First-principles data

[DFT (LDA)] Sr2TiMnO6 [P4/mmm] (remark: not the ground state): formation energy = -3.12 eV/atom